{"formula": "Y₂SnSb", "sg": "Cmcm", "xc": "r2SCAN+rVV10", "colour CIELAB (L*)": 71, "colour CIELAB (a*)": 2, "colour CIELAB (b*)": -2, "colour CIELAB (C*)": 3}
{"formula": "NiPd₂As₂", "sg": "Ibam", "xc": "r2SCAN", "colour CIELAB (L*)": 81, "colour CIELAB (a*)": 1, "colour CIELAB (b*)": 1, "colour CIELAB (C*)": 2}
{"formula": "Sc₂NiGa₈", "sg": "P4/mmm", "xc": "r2SCAN", "colour CIELAB (L*)": 84, "colour CIELAB (a*)": -2, "colour CIELAB (b*)": -1, "colour CIELAB (C*)": 2}
{"formula": "TiCuZn", "sg": "P4/nmm", "xc": "r2SCAN", "colour CIELAB (L*)": 85, "colour CIELAB (a*)": -2, "colour CIELAB (b*)": 5, "colour CIELAB (C*)": 5}